First-principles data

When Mo4SeTe7 in Pm (ε_biax = +3% in the (001) plane) is calculated with GLLB-SC, the mean electron mass is 0.70 electron masses.

When In5GaP6 in P31m is calculated with PBEsol, the mean electron mass is 0.06 electron masses.

When K2TaNbO6 in R3m is calculated with RPBE, the mean electron mass is 0.63 electron masses.

When cubic SrHfO3 in Pm-3m (at p = 2 GPa) is calculated with PBE, the mean electron mass is 0.48 electron masses.

When Mo4Se4TeS3 in Cm is calculated with PBE+D3(BJ) (remark: doubtful), the mean electron mass is 0.59 electron masses.

Experiment gives unstrained Cu2O (Pn-3m) an electron mass of 1 m_e. When cuprite Cu2O (ε_biax = -1.2% in the (110) plane) is calculated with PBEsol, the mean electron mass is 0.97 electron masses.

We ran PBEsol on LiO in P-62m (remark: doubtful) and found that its mean electron mass is 0.78 electron masses.

When In2GaAlO6 in P-6m2 (ε_biax = -1% in the (11-20) plane) is calculated with PBEsol, the mean electron mass is 0.23 electron masses.

We ran PBE on Cu2InGaO4 in Pnnm (under biaxial strain of +2% in the (100) plane, other dimensions fixed) (remark: doubtful: the gap is so narrow that the bands may be inverted) and found that its mean electron mass is 0.42 electron masses.

When KZnLuH6 in P3m1 is calculated with optB86b-vdW, the mean electron mass is 0.40 electron masses.

We ran PBE on GeTeO4 in Cmmm and found that its mean electron mass is 0.86 electron masses.

When BaAlSiH in P3m1 (ε_biax = +0.5% in the (0001) plane) is calculated with LDA, the mean electron mass is 0.25 electron masses.